According to r²SCAN, Ba3SrZn2W2O12 (R3m) has a bulk/shear modulus ratio of 2.25, a longitudinal sound velocity of 5.55 km s⁻¹, a S-wave velocity VS of 2.94 km s⁻¹, an average elastic wave velocity vm of 3.28 km s⁻¹, a Debye temperature of 413 K and a theoretical minimum κL of 1.1 W/m-K. According to r2SCAN+rVV10, Sr3Ca2Bi3 (P63/mcm) (remark: metallic, and in good metals electrons carry most of the heat) has a bulk/shear modulus ratio of 1.41, a longitudinal sound velocity of 3.38 km s⁻¹, a S-wave velocity VS of 2.04 km s⁻¹, an average elastic wave velocity vm of 2.26 km s⁻¹, a Debye temperature of 205 K and a theoretical minimum κL of 0.39 W/m-K. According to r²SCAN, tetragonal caesium azide has a bulk/shear modulus ratio of 2.81, a longitudinal sound velocity of 2.81 km s⁻¹, a S-wave velocity VS of 1.38 km s⁻¹, an average elastic wave velocity vm of 1.55 km s⁻¹, a Debye temperature of 165 K and a theoretical minimum κL of 0.40 W/m-K. At the r²SCAN level, tetragonal cesium cadmium hydride (Cs₃CdH₅) (I4/mcm) shows a bulk/shear modulus ratio of 1.49, a longitudinal sound velocity of 2.53 km s⁻¹, a S-wave velocity VS of 1.50 km s⁻¹, an average elastic wave velocity vm of 1.67 km s⁻¹, a Debye temperature of 170 K and a theoretical minimum κL of 0.36 W/m-K. According to r2SCAN+rVV10, orthorhombic InAsS₃ (Pnma) has a bulk/shear modulus ratio of 1.85, a longitudinal sound velocity of 3.41 km s⁻¹, a S-wave velocity VS of 1.91 km s⁻¹, an average elastic wave velocity vm of 2.13 km s⁻¹, a Debye temperature of 223 K and a theoretical minimum κL of 0.50 W/m-K. According to r²SCAN, orthorhombic lanthanum chromium sulfide (La₃CrS₆) (Pnnm) has a bulk/shear modulus ratio of 1.99, a longitudinal sound velocity of 5.19 km s⁻¹, a S-wave velocity VS of 2.85 km s⁻¹, an average elastic wave velocity vm of 3.17 km s⁻¹, a Debye temperature of 334 K and a theoretical minimum κL of 0.76 W/m-K. At the r2SCAN+U level, triclinic magnesium hafnium vanadium oxide (MgHfV₂O₆) (P1) shows a bulk/shear modulus ratio of 2.17, a longitudinal sound velocity of 7.06 km s⁻¹, a S-wave velocity VS of 3.77 km s⁻¹, an average elastic wave velocity vm of 4.21 km s⁻¹, a Debye temperature of 568 K and a theoretical minimum κL of 1.7 W/m-K. According to r²SCAN, monoclinic Ca-Cu-Zn compound Ca₃Cu₃Zn (C2/m) (remark: metallic, and in good metals electrons carry most of the heat) has a bulk/shear modulus ratio of 2.38, a longitudinal sound velocity of 4.21 km s⁻¹, a S-wave velocity VS of 2.19 km s⁻¹, an average elastic wave velocity vm of 2.45 km s⁻¹, a Debye temperature of 260 K and a theoretical minimum κL of 0.61 W/m-K.